DFT results

Formula & Space group & Theory & Enthalpy of formation [eV per atom] \\
\hline
Cd$_2$ZnIr$_3$Sr$_6$ & Cm, monoclinic & r2SCAN & -0.25 \\
ordered Sc$_{0.5}$Ga$_{0.5}$N & P4mm, tetragonal & PBEsol & -1.07 \\
Ag2ZnSiSe3S & P1 & PBEsol & -0.39 \\
AlCuTi$_4$N$_2$ & P$\bar{6}$m2, hexagonal & r2SCAN & -1.15 \\
Cd2GeS4 & I-42m & r2SCAN & -0.66 \\
Au$_5$Pd$_3$Pt$_4$ & Cm, monoclinic & PET-OMAD-S (machine-learned potential) & -0.03 \\
barium cuprate & P4/mmm, tetragonal & MACE-MPA-0 (machine-learned potential) & -1.70 \\
Zn$_2$HgMg$_2$Se$_5$ & I$\bar{4}$m2, tetragonal & PET-MAD-S 1.6+D3(BJ) (machine-learned potential) & -0.97 \\